Calculated properties

r2SCAN run on M'-YTaO4 (P2/c), started as Pc finished: energy relative to the P2/c structure = 0.00 meV/atom
WC run on fergusonite YNbO₄ (C2/c) (remark: doubtful: it includes the strain energy of another functional's geometry) finished: energy relative to the P2/c structure = -0.28 meV/atom
GFN1-xTB (tight binding) run on SnGe (F-43m) finished: energy relative to the P2/c structure = 123.4 meV/atom
PBE run on SiSn (P6₃mc) finished: energy relative to the P2/c structure = -126.7 meV/atom
MACE-MPA-0 (machine-learned potential) run on LuTaO₄ (Pc) finished: energy relative to the P2/c structure = 22.26 meV/atom
MS2 run on AlTaO4 (I41/a) (remark: doubtful: it includes the strain energy of another functional's geometry) finished: energy relative to the P2/c structure = 38.87 meV/atom
PBE run on LiNbO3-type ZnSnO₃ finished: energy relative to the P2/c structure = -138.2 meV/atom
PET-OMat-S (machine-learned potential) run on ZnWO₄ (C2/c) (remark: doubtful: it includes the strain energy of another functional's geometry) finished: energy relative to the P2/c structure = 55.81 meV/atom